rev-vdW-DF2 predicts that the neutral point defect V_Ti (next to 12 Co and 4 Ti) in tetragonal Ti3NbCo8 in P-4m2, #115 (24-site supercell) has an electronic DOS in a window of about ±0.4 eV centered on the Fermi energy of 1.401 states/eV per atom.